Computed values

With DFT-r2SCAN, we obtain for As₂CaLaPt₂ (P3̄m1) (remark: without LO-TO splitting) a maximum zone-center phonon frequency (no LO-TO splitting) of 217 cm^-1.